SiH3CH3 adsorbed on a Ni/Si-terminated NiSi(111) slab already carrying 0.6 iPr-dad per nm², 1.54 nm² cell, iPr-dad: 1,4-diisopropyl-1,4-diazabutadiene
functional: rev-vdW-DF2
remark: an adsorbed state may be short-lived
net Bader charge of the adsorbate: -0.03 e
adsorption-induced work function shift Δφ: -0.04 eV
wavenumber of the stiffest harmonic adsorbate mode: 3014 cm⁻¹

monoclinic HfO2 (space group P21/c), S-for-O substitution, q = +2, 3-coordinate O site, point group C1
functional: HSE06 at r2SCAN's lattice
S-O bond distance at the defect site: 1.691 angstrom

3C-SiC (space group F-43m), Rh-for-Si substitution, M_tot = 0 μ_B at q = +1, M_tot = 1 μ_B at q = 0
functional: r²SCAN
remark: such values missed their lab check
ΔE_rel at q = +1, initial geometry q = 0: 0.27 eV
Huang–Rhys factor S for relaxation in charge state +1 from the geometry of charge state 0: 3.9
effective mode energy in charge state +1, one-dimensional +1/0 configuration coordinate: 59 meV
ΔE_rel at q = 0, initial geometry q = +1: 0.26 eV
Huang–Rhys factor S for relaxation in charge state 0 from the geometry of charge state +1: 3.7
effective mode energy in charge state 0, one-dimensional +1/0 configuration coordinate: 60 meV

cubic zinc-blende Al0.67Sc0.33N with 4.17% of the cations substituted by Mg and 4.17% by Hf, zero pressure, one Al28Sc16Hf2Mg2N48 SQS
functional: r2SCAN+rVV10
effective number of nearest neighbors of Al: 4.0
average length of bonds to Al: 1.915 angstrom
effective number of nearest neighbors of Sc: 4.0
average length of bonds to Sc: 2.075 angstrom
effective number of nearest neighbors of Mg: 4.0
average length of bonds to Mg: 2.072 angstrom

clean rutile SnO2(110) slab, ordered monolayer of the sulfonic acid C4H10O3S (R-SO3H → RSO3* + H*, R = butyl, H* on a surface anion), grafting density 2.33 molecules/nm², 1 per simulation cell
functional: BEEF-vdW on rev-vdW-DF2 geometries
remark: this kind of calculation missed its lab check; sensitive to the slab's thickness; such changes were mostly too negative
WF shift vs. uncoated substrate (flat-band vacuum-level step): -1.91 eV

hexagonal TaSi2 (space group P6222), complex formed by a missing Ta atom and interstitial B, in a hole beside the vacant site
functional: r²SCAN
remark: not checked against measurements
formation energy relative to that of off-center B on Ta's site: -0.93 eV
relative formation energy of B (most stable site = 0) under extreme Ta-rich conditions, at which a native defect forms at no energy cost: 4.76 eV
relative formation energy of B (most stable site = 0) under extreme Si-rich conditions, at which a native defect forms at no energy cost: 0.00 eV
formation energy relative to the most stable B site, at the midpoint of the chemical potential range: 1.64 eV

Si(100)(2×1)-H, one H atop each dimer atom, etch step I(g) → I (on its neighbour Si), with the surface's Si-Si (the named bond) parted, and Si-H formed (the first reaction of I• near the Si-Si dimer bond of (*Si)2(*SiH)SiI), 1.18 nm² surface cell
functional: HSE06-D3(BJ)//r2SCAN+rVV10
remark: this method missed its lab check on barriers; a barrierless path may exist; another bond may react more easily; semilocal DFT tends to lower or remove radicals' barriers; the etchant has already bound at the start; the saddle covers only part of the step; the saddle may be that of another motion
backward reaction barrier: 0.32 eV

monoclinic ZrO2 (space group P21/c), Sr-for-Zr substitution, charge -1, spin 1/2, about C1 symmetry, nucleus: Zr with 7 O at 2.03 to 2.44 Å, 2.04 Å from the atom with the most spin
functional: HSE06
remark: this charge is never the stable one; the isotropic part lacks core polarization
⁹¹Zr anisotropic hyperfine coupling constant b (A∥ = a + 2b): 0.79 MHz

dimerized Ge(100) (2×1) with a monolayer of H, one on each dimer atom, F atom (bonded to Ge of the surface; 0.1 Å above the adsorbate-free surface's top heavy atom) of reacted ClF3 (split into ClF (on H) and 2 × F (on Ge)), adsorbate coverage of 0.78 per nm²
functional: PBEsol ΔSCF on r2SCAN+rVV10 geometries
remark: other products may be lower
F 1s BE (vs. E_vac of the adsorbate-free surface, one-point calibration to experiment): 688.65 eV

gas-phase dissociative ionization e⁻ + Se(NEtMe)2 → Se(NEtMe) + NEtMe⁺ (rearranged) + 2 e⁻
functional: r2SCAN-D4//ωB97X-D3(BJ)
remark: not checked against measurements
reaction threshold energy from thermochemistry at 0 K: 6.86 eV

w-AlN, complex formed by a Ti-for-Al substitution and a Hf-for-Al substitution, most favourable atomic arrangement for each defect charge
functional: DD-r2SCAN
remark: not checked against measurements
relaxation volume (charge state +1, electron reservoir at the VBM): 12.2 Å³
relaxation volume ΔV_rel of the +1 charge state, Fermi energy at the conduction band edge: 19.2 Å³
dE_f/dε_∥ ((001) biaxial strain, tension positive, charge state +1, EF = E_VBM): -288 meV/%
strain sensitivity of the defect formation energy under [100] uniaxial tensile stress, signed minimum over orientations (q = +1, Fermi level at VBM): -118 meV/%
maximum strain derivative of the defect formation energy over orientations, uniaxial tension along [100], charge state +1, Fermi level at the VBM: -95 meV/%

rearranged F,NH-containing a-Si3N4 surface after adsorption of 1.7 HF molecules per nm², 1.16 nm² surface cell
functional: r2SCAN+rVV10
remark: a rebuilt layer, which a real surface needn't reach; one patch of a glass that a learned potential made
valence band maximum of the slab's upper half relative to vacuum: -6.27 eV
lowest empty level of the top half of the slab, measured from vacuum: -1.76 eV

reaction Ru(C6H6)(chd)* → Ru(chd)* + C6H6* on Ru(0001) precovered with 7.5 CO per nm², 1.59 nm² cell, chd: 1,3-cyclohexadiene
functional: harmonic transition-state theory on RPBE//rev-vdW-DF2
remark: the path may rise further; any barrier to entering the layer is left out; only an estimate, as no saddle converged; may be too fast, as any rise to the separated fragments isn't counted
log10 of the unblocked reaction probability per gas-surface encounter at 300 °C (no blocking by the layer): -27.4

rutile GeO2, interstitial Fe, under the most favourable growth conditions for the dopant, Δμ_Fe = -0.22 eV relative to the elemental phase
functional: r2SCAN with HSE06 band edges + a polaron self-interaction correction
remark: a lower state may be missing; not checked against measurements
defect formation energy at the valence band maximum (q = +1): 1.91 eV

atomic carbon incorporated interstitially just below the Sc-terminated (010) facet of ScSi, cell axes with c < a < b, C density 1.7 nm⁻², best site from 0 to 2.15 Å into the slab
functional: rev-vdW-DF2
remark: a host atom moved far off its site
wavenumber ν̃ of the lowest of three localised carbon vibrations in a static lattice: 226 cm⁻¹
intermediate frequency among the three frozen-host vibrational modes of the carbon atom: 399 cm⁻¹
C vib. freq. (fixed host, max. of 3 modes): 466 cm⁻¹

zinc-blende InP (space group F-43m), P on the In site, charge +1, spin 1/2, about C3v symmetry, nucleus: In with 4 P at 2.55 to 2.57 Å, 2.57 Å from the atom with the most spin, mean of 3 alike
functional: r2SCAN on HSE06 geometries
remark: its structure isn't quite that of the measured centre
net spin within the atom's Voronoi cell: 0.014 electrons

amorphous Ga-Zn oxide (Ga:Zn = 2:1), Ga atom (neighbours O at 1.90, 1.92, 1.93, 1.97 and 2.00 Å; nearest metal Zn at 2.96 Å; 3.78 Å from the defect) at an O vacancy (charge +2; the missing O was bonded to 2 Ga and 1 Zn; nearest metals Zn at 1.7 Å, Ga at 2.2 Å, Ga at 2.6 Å, Ga at 3.1 Å and Zn at 3.1 Å)
functional: LAK ΔSCF on r2SCAN geometries
remark: not checked against measurements; a learned potential made the glass; includes a lasting rearrangement of the glass; without the cell's charged background, about 0.2 eV higher per unit of positive charge
Ga 2p core-level shift (CLS) from the mean Ga binding energy in the pristine film: -0.13 eV

bilayer of MoSiGeN4 (N-Si-N-Mo-N-Ge-N from the bottom) on WSi2N4 with its upper layer shifted 5/6 of the cell's long diagonal from AbBcBbA AbBcBbA stacking, sites lettered from the bottom, anions in capitals, strained to a common lattice, AbBcBbA BcCaCcB is at 1/3
functional: r2SCAN+rVV10
remark: not checked against measurements
energy referenced to the AbBcBbA BcCaCcB stacking configuration: 40.19 meV per unit cell
spacing of the atomic planes bounding the van der Waals gap: 3.261 angstrom
change in electrostatic potential from the bottom vacuum to the top vacuum: -608.7 mV

wurtzite-type AlN with iron substituted on 4.17% of the cation sites, fully relaxed, one Al46Fe2N48 SQS, uniform switching through the layered hexagonal (P6_3/mmc) structure
functional: r²SCAN
remark: the same calculation in r2SCAN+rVV10 missed its lab check; real films switch at far lower fields
theoretical intrinsic coercivity from the steepest slope of the polarization-reversal path, forward: 32.0 MV/cm
Ec,int from the path's maximum slope, backward direction: 32.0 MV/cm

B4 ZnO, As-for-O substitution, net spin moment: 0 μB for charge +5, 1 μB for charge +4, metastable defect configuration for charge +5
functional: DD-r2SCAN
remark: it has rearranged away from the named sites; one charge is never the lowest (negative U); the same atoms are lower as another defect; an unsure charge correction; one vibration describes it poorly; from an extrapolated curve; such values missed their lab check
Huang–Rhys factor S for relaxation in charge state +4 from the geometry of charge state +5: 110

amorphous Ga-Zn oxide (Ga:Zn = 1:1), O atom (bonded to 2 Ga and 1 Zn at 1.83 to 1.90 Å), defect-free, quenched sample 4
functional: r2SCAN with semicore states
remark: such values missed their lab check; a learned potential made the glass
¹⁷O NMR quadrupolar coupling parameter C_Q: 5.07 MHz

Ni-substituted TiSi(210) (one Si replaced in the terminating Si/Ti plane), setting with a > c > b
functional: r2SCAN+rVV10 on rescaled rev-vdW-DF2 geometries
remark: the same calculation in rev-vdW-DF2 missed its lab check on pure metals
substitutional formation energy referenced to ferromagnetic solid Ni and to solid Si: 2.04 eV
energy of the impurity at this site relative to the same kind of site 5.0 Å deep (negative means more stable here): 1.10 eV

an O vacancy near the interface of Al2O3 on Ga-terminated GaAs(001), 0.1 Å into the amorphous Al2O3 from interface 2, the lower cation-terminated (001) face of GaAs against Al2O3, at a site bonded to 1 Al + 2 Ga
functional: HSE06
remark: one site in one model; one charge is only metastable; the glass itself may hold the carrier; this method missed its lab check; includes rebonding
trap energy ET − Ev in GaAs band-edge reference, vertical transition -1 → 0: 0.92 eV
reorganization energy in the final charge state, q = -1 → 0: 0.62 eV
mass-weighted structural difference between the equilibrium geometries in charge states 0 and -1: 21.1 amu^½ Å

cubic Dy2O3, Se-for-O substitution
functional: r²SCAN
remark: 4f moments left out
local magnetic moment on the Se atom in charge state -1, within its PAW sphere: 0.01 μB

reaction Cu(dmap)2* + H* → Cu(dmap)* + Hdmap* on Al-terminated θ-CuAl2(001), Hdmap: 1-dimethylamino-2-propanol, dmap: 1-dimethylamino-2-propoxide
functional: r2SCAN+rVV10//rev-vdW-DF2
remark: this method puts whole depositions too far uphill; a bond is so stretched that an adsorbate may be little more than its pieces
reaction energy E_rxn, non-interacting separate adsorbates: 0.24 eV

α-quartz SiO2(10-10) with a vicinal silanol density of 7.6 nm⁻², etch step (*O)3Si(OH) + H2O(g) → (*O)2Si(OH)2 + *OH (H2O breaking the Si-O back bond, with a neighbouring group of the surface as the proton's relay), 1.31 nm² surface cell
functional: transition-state theory on HSE06-D3(BJ)//r2SCAN+rVV10 with a CCSD(T) cluster correction
remark: r2SCAN+rVV10 missed its lab check on barriers
log10 of the elementary-step rate per free surface site in s⁻¹ from the gas at p = 1 Torr and T = 25 °C: -35.5
log10 of the elementary-step rate per free surface site in s⁻¹ from the gas at p = 1 Torr and T = 250 °C: -19.8
log10 of the elementary-step rate per free surface site in s⁻¹ from the gas at p = 1 Torr and T = 600 °C: -11.4
log10(k/s⁻¹) for barrier crossing from the adsorbed state at 25 °C: -34.1
log10(k/s⁻¹) for barrier crossing from the adsorbed state at 250 °C: -14.5
log10(k/s⁻¹) for barrier crossing from the adsorbed state at 600 °C: -4.2

the reaction Al(CH3)2Cl2* + Cu* → Al(CH3)Cl2* + Cu(CH3)* on Al/Cu-terminated η2-CuAl(001) (axes b < c < a)
functional: optB88-vdW//rev-vdW-DF2
remark: the same calculation in rev-vdW-DF2 missed its lab check; the saddle is only one stage's, and another may be higher; DFT didn't follow the whole path
ETS − EIS, with the reactants adsorbed separately as the initial state: 0.84 eV

α-Al2O3 (space group R-3c), interstitial Mo, charge +1, spin 1/2, about Ci symmetry, nucleus: O with 4 Al at 1.87 to 2.11 Å and 1 Mo at 2.14 Å, 2.14 Å from the atom with the most spin, mean of 2 alike
functional: r2SCAN on HSE06 geometries
remark: in a test radical the isotropic part was over 25% off the all-electron value
isotropic hyperfine parameter a for ¹⁷O: -2.02 MHz
¹⁷O dipolar hyperfine coupling T (A∥ = a_iso + 2T): -2.56 MHz

amorphous In-Ga-Zn oxide (In:Ga:Zn = 1:3:2), O atom (bonded to 1 In and 2 Ga; 2.90 Å from the defect) at an O vacancy (charge 0; the missing O was bonded to 1 In and 2 Zn; nearest metals Zn at 1.8 Å, In at 1.8 Å, Zn at 1.8 Å, In at 3.4 Å and In at 3.4 Å)
functional: LAK on r2SCAN geometries
remark: such values missed their lab check; a learned potential made the glass
¹⁷O NMR quadrupolar coupling parameter C_Q: 3.49 MHz

pristine (010) surface of β-Ga2O3, ordered monolayer of the carboxylic acid C7H6O2 (R-COOH → RCOO* + H*, R = phenyl, H* on a surface anion), grafting density 1.46 molecules/nm², 1 per simulation cell
functional: rev-vdW-DF2
remark: this kind of calculation missed its lab check
monolayer thickness (top atom of the uncoated surface to top atom of the molecules, excluding H): 4.7 angstrom

ZrSiO4 (space group I41/amd), P on Si's site next to a vacancy of Si, charge -3
functional: r²SCAN
Bader effective charge of an individual O atom at a distance of 1.8 Å from the defect center: -1.49 e
Bader effective charge of an individual O atom at a distance of 1.9 Å from the defect center: -1.16 e
mean Bader charge on 2 O atoms at 2.1 Å from the defect centre: -1.50 e
mean Bader charge on 2 O atoms at 2.2 Å from the defect centre: -1.16 e
Bader effective charge of an individual Zr atom at a distance of 2.6 Å from the defect center: 2.70 e
Bader effective charge of an individual Zr atom at a distance of 2.8 Å from the defect center: 2.65 e

MgO (space group Fm-3m), N migration by the vacancy mechanism, path: the lowest for long-range travel, on O's site, paired with a vacancy of O, charge -1
functional: r²SCAN
remark: a rival form or path lies close; not checked against measurements
pressure derivative of the migration barrier, dE_m/dP: 9.0 Å³
rate of change of the diffusion barrier with equibiaxial tensile strain in the (001) plane, lowest value over orientations: -235 meV/%
dE_m/dε for in-plane biaxial strain, (001) plane (ε > 0 in tension, max. over orientations): -78 meV/%
minimum strain derivative of the migration barrier over orientations, uniaxial stress along [110] (tensile strain positive): -208 meV/%
highest change in migration barrier per unit tensile strain over all orientations, uniaxial stress along [110]: -16 meV/%